DFT results

compound & case & theory & remark & ¹⁷O C$_{Q}$ [MHz] & spin-up minus spin-down electron count in the atom's Voronoi cell [electrons] \\
\hline
rutile SnO$_{2}$ & H–N complex (H$_\text{i}$–N$_\text{O}$), charge +1, spin 1/2, about Cs symmetry, nucleus: O with 1 H at 0.98 Å and 3 Sn at 2.16 to 2.24 Å, 2.72 Å from the atom with the most spin & r²SCAN on HSE06 geometries & a lower, rearranged state exists & -4.87 & -0.004 \\